At the r2SCAN+rVV10 level, Ge(110), with one H on each top Ge atom, after replacing 8.8 H per nm² by Cl (1.36 nm² cell) (remark: from a provisional projection) shows an initial-state average ICOHP of the back bonds to Ge left unbroken, for surface Ge that gains 1 added Cl neighbors of -5.32 eV and a back-bond strength as mean ICOHP after modification, intact Ge–Ge bonds of surface Ge bonded to 1 added Cl of -5.35 eV.
According to r2SCAN+rVV10, La/Nb co-substituted Pca2₁ HfO$_2$ (La on 6.25% of cation sites, Nb on 6.25% of cation sites) (lattice-matched to the polar phase's (001) plane under -2% biaxial strain, own minimum-energy orientation, cation disorder from a single Hf$_{28}$La$_2$Nb$_2$O$_{64}$ SQS) has a mean Bader charge on La atoms of 2.15 e, a mean Bader charge on Hf atoms of 2.73 e, a mean Bader charge on Nb atoms of 2.87 e and a mean Bader charge on O atoms of -1.35 e.
At the RPBE on r2SCAN geometries level, vacancy-mediated migration of vanadium in zirconium (Zr) in P6$_3$/mmc, hexagonal (substitutional on the Zr site, paired with V_Zr) (remark: not checked against measurements) shows a barrier to migration parallel to the (001) plane of 0.65 eV, an E$_m$ (3D), upper bound of 0.70 eV, a highest saddle-point energy for solute jumps, relative to the most stable solute–vacancy pair of 0.65 eV and an impurity–vacancy binding energy (positive if attractive) of 0.04 eV.
At the ωB97X-D3(BJ) level, the reactant-side complex (gas-phase ligand exchange, SnCl$_2$ + SiH(CH$_3$)$_3$ → SnHCl + SiCl(CH$_3$)$_3$) (multiplicity: singlet) shows a distance between the Sn and Cl atoms whose bond is broken in the reaction of 2.38 Å, a Mayer bond order for the tin–chlorine bond that undergoes cleavage in the reaction of 0.91, a distance between the Si and H atoms whose bond is broken in the reaction of 1.53 Å, a Mayer bond order for the silicon–hydrogen bond that undergoes cleavage in the reaction of 0.73, a r(Sn–H) for the bond made in the reaction of 2.25 Å and a Sn-H MBO (bond formed on reaction) of 0.19.